Calculated properties

* MgTaIr2 (Fm-3m): HSE wavenumber of the lowest-lying optical phonon at the Brillouin zone centre (negative if imaginary) 94.98 cm^-1
* LiCd$_{2}$GaTe$_{4}$ (I$\bar{4}$2m): GGA-PBEsol wavenumber of the lowest-lying optical phonon at the Brillouin zone centre (negative if imaginary) 39.17 cm^-1
* Ta2InC (R3m), on the lattice of Hf2InC: GGA-PBEsol wavenumber of the lowest-lying optical phonon at the Brillouin zone centre (negative if imaginary) 57.66 cm^-1
* HfSc$_{2}$B$_{6}$ (P6/mmm): HSE wavenumber of the lowest-lying optical phonon at the Brillouin zone centre (negative if imaginary) 224.5 cm^-1
* SrAs$_{2}$O$_{6}$ (C2/m): r²SCAN wavenumber of the lowest-lying optical phonon at the Brillouin zone centre (negative if imaginary) 100.9 cm^-1, mean high-frequency relative permittivity 3.477, long-wavelength index of refraction (isotropic average) 1.865
* SrMgO$_{2}$ (P4/nmm): MACE-MPA-0 (machine-learned potential) wavenumber of the lowest-lying optical phonon at the Brillouin zone centre (negative if imaginary) 55.22 cm^-1
* alpha-GeTe (R3m): PET-OMAD-S (machine-learned potential) wavenumber of the lowest-lying optical phonon at the Brillouin zone centre (negative if imaginary) 74.34 cm^-1
* strontium orthoplumbate (P2$_{1}$/m): GGA-PBEsol wavenumber of the lowest-lying optical phonon at the Brillouin zone centre (negative if imaginary) -105.3 cm^-1, mean high-frequency relative permittivity 3.899, long-wavelength index of refraction (isotropic average) 1.975
* CaInVF6 (P312): SevenNet-l3i5 (machine-learned potential) wavenumber of the lowest-lying optical phonon at the Brillouin zone centre (negative if imaginary) 52.32 cm^-1
* AuInTe4 (C2/m), +3% biaxial strain in the (001) plane, other dimensions held: GGA-PBEsol wavenumber of the lowest-lying optical phonon at the Brillouin zone centre (negative if imaginary) -61.40 cm^-1
* CoIn$_{2}$Cu (P4/mmm): GGA-PBEsol (remark: not the ground state) wavenumber of the lowest-lying optical phonon at the Brillouin zone centre (negative if imaginary) 102.4 cm^-1
* SnPtS$_{2}$Te$_{2}$ (P3m1), ε$_{biax}$ = -1% in the (0001) plane: rVV10 (remark: doubtful: it relaxed to a cell whose proportions differ from the given one's by over 8%) wavenumber of the lowest-lying optical phonon at the Brillouin zone centre (negative if imaginary) 26.99 cm^-1
* Hf2SnC MAX phase (P63/mmc): GGA-PBEsol wavenumber of the lowest-lying optical phonon at the Brillouin zone centre (negative if imaginary) 53.35 cm^-1
* LuGaAl$_{2}$O$_{6}$ (R3m): GGA-PBEsol wavenumber of the lowest-lying optical phonon at the Brillouin zone centre (negative if imaginary) 87.03 cm^-1, mean high-frequency relative permittivity 3.955, long-wavelength index of refraction (isotropic average) 1.989, linear birefringence (e-ray index minus o-ray index) -0.044
* strontium pyrotantalate (Cmcm), at 5 GPa: r²SCAN wavenumber of the lowest-lying optical phonon at the Brillouin zone centre (negative if imaginary) -56.84 cm^-1, mean high-frequency relative permittivity 4.156, long-wavelength index of refraction (isotropic average) 2.039
* antiferroelectric potassium cyanide: r²SCAN wavenumber of the lowest-lying optical phonon at the Brillouin zone centre (negative if imaginary) 57.37 cm^-1, mean high-frequency relative permittivity 2.026, long-wavelength index of refraction (isotropic average) 1.423 [measured: KCN (Fm-3m): refractive index = 1.41 (single crystal, at 589 nm, 298 K)]
* Zn$_{2}$LaAs$_{2}$ (P$\bar{3}$m1): SevenNet-l3i5 (machine-learned potential) wavenumber of the lowest-lying optical phonon at the Brillouin zone centre (negative if imaginary) 62.89 cm^-1
* Be$_{6}$S$_{5}$O (P31m), (0001) plane strained biaxially by +1.6%, remaining dimensions unchanged: r²SCAN wavenumber of the lowest-lying optical phonon at the Brillouin zone centre (negative if imaginary) 183.0 cm^-1, mean high-frequency relative permittivity 4.827, long-wavelength index of refraction (isotropic average) 2.197, linear birefringence (e-ray index minus o-ray index) 0.014
* barium monoxide (P6$_{3}$/mmc), at 6 GPa: r²SCAN wavenumber of the lowest-lying optical phonon at the Brillouin zone centre (negative if imaginary) 59.85 cm^-1
* GeNb$_{3}$C$_{3}$Sn (Pmm2): r2SCAN+rVV10 wavenumber of the lowest-lying optical phonon at the Brillouin zone centre (negative if imaginary) 39.03 cm^-1
* CaScCu2Pb2 (P-3m1): MACE-MPA-0 (machine-learned potential) wavenumber of the lowest-lying optical phonon at the Brillouin zone centre (negative if imaginary) 54.01 cm^-1
* PbSi$_{3}$CGe$_{3}$ (Pmm2): HSE wavenumber of the lowest-lying optical phonon at the Brillouin zone centre (negative if imaginary) 82.61 cm^-1
* Cs$_{4}$Pt$_{2}$S$_{2}$TeSe (Cm): r²SCAN wavenumber of the lowest-lying optical phonon at the Brillouin zone centre (negative if imaginary) 35.07 cm^-1
* NbPd$_{4}$ (I4/m), ε$_{biax}$ = -0.5% in the (001) plane: PET-OMat-S (machine-learned potential) wavenumber of the lowest-lying optical phonon at the Brillouin zone centre (negative if imaginary) 128.7 cm^-1
* calcium scandium oxide (Fd$\bar{3}$m): GGA-PBEsol wavenumber of the lowest-lying optical phonon at the Brillouin zone centre (negative if imaginary) 152.4 cm^-1, mean high-frequency relative permittivity 4.114, long-wavelength index of refraction (isotropic average) 2.028, linear birefringence (e-ray index minus o-ray index) 0.000
* vanadium(IV) selenide (Pnma), lattice fixed to that of HfSe$_{2}$: GGA-PBEsol wavenumber of the lowest-lying optical phonon at the Brillouin zone centre (negative if imaginary) -32.09 cm^-1
* RuRhPt4Al6 (I4/mmm): HSE wavenumber of the lowest-lying optical phonon at the Brillouin zone centre (negative if imaginary) 53.80 cm^-1
* BaMgAg$_{2}$Al (I$\bar{4}$m2): HSE wavenumber of the lowest-lying optical phonon at the Brillouin zone centre (negative if imaginary) 76.13 cm^-1
* cubic perovskite rubidium magnesium trichloride, ε$_{biax}$ = -1% in the (110) plane: WC wavenumber of the lowest-lying optical phonon at the Brillouin zone centre (negative if imaginary) 65.03 cm^-1
* AuSnSb$_{2}$ (Cmmm), at 0.5 GPa: GGA-PBEsol wavenumber of the lowest-lying optical phonon at the Brillouin zone centre (negative if imaginary) 61.70 cm^-1
* MgYAu$_{2}$Cd$_{2}$ (P$\bar{3}$m1): PET-OMAD-S (machine-learned potential) wavenumber of the lowest-lying optical phonon at the Brillouin zone centre (negative if imaginary) 49.60 cm^-1
* LaSbS$_{2}$F$_{2}$ (Pmn2$_{1}$), ε$_{biax}$ = +2.25% in the (001) plane: GGA-PBEsol wavenumber of the lowest-lying optical phonon at the Brillouin zone centre (negative if imaginary) -57.31 cm^-1, mean high-frequency relative permittivity 7.090, long-wavelength index of refraction (isotropic average) 2.663